Computed values

According to PBE, hafnium titanium oxide (HfTi₃O₈) [P4̄m2] (remark: doubtful) has a c-axis lattice parameter of 10.52 Å.

At the PBEsol level, a neutral N vacancy (site 7 of 8) in SnGe5N8 [Pm] (28-atom cell) (remark: doubtful) shows a net spin magnetic moment per cell of 0.333 μB and a maximum spin magnetic moment on a single atom of 0.022 μB.

According to PET-OMat-S (machine-learned potential), a neutral W-on-Zr antisite in Zr3W2Si3 [P63/mcm] (32-atom cell, from the pure elements) has an E_f of 1.75 eV.

According to PBEsol, the (11-20) surface of TaPbSe2 [P-6m2] (5.2 Å film) (remark: doubtful: it includes the strain energy of another functional's geometry) has a surface energy σ of 0.96 J m-2.

At the rVV10 level, a Sn dopant on a Ge site (SnGe) in Y₂Ge₂Te₅ [P3̄m1] (site fraction 1/8) shows a theoretical widest gap in the density of states around E_F of 0.858 eV and a theoretical energy gap between occupied and unoccupied states of 0.858 eV.

According to PBEsol, Zr substituting for Lu in rock-salt LuS [Fm-3m] (1 in 16) has an a-axis lattice constant of 5.299 Å, an average distance from the dopant site to its 6 nearest neighbors of 2.647 Å and a relative change in mean atomic volume of -0.443 %.

At the PBEsol level, the (100) TiGeSb surface [P4/nmm] (5.5 Å thick layer) shows an E_vac − E_F of 4.33 eV.

At the PBE0@PBE level, a (110)-oriented slab of LiSi₂N₃ (thickness ≈ 9 Å, indices referred to the ordered cell) shows an ionization potential (IP) of 6.81 eV.

At the LDA level, the (100) intermetallic TaTiRu₂ surface [Pmma] (4.4 Å thick layer) (remark: doubtful: it includes the strain energy of another functional's geometry) shows a surface energy σ of 2.51 J m-2.

According to PBEsol, the (110) surface plane of vanadium nickel silicide (VNiSi) [F4̄3m] (9.6 Å thick layer) has a net magnetization of 0.00 Bohr magnetons per atom.

At the PBEsol level, the (100) tetragonal GeO₂ surface (13.3 Å thick layer) shows an ionization potential (IP) of 8.29 eV.

At the PBE level, the (112̄0) SnGe₂SeTe₂ surface [P3m1] (6.3 Å thick layer) shows an E_vac − E_CBM of 4.24 eV.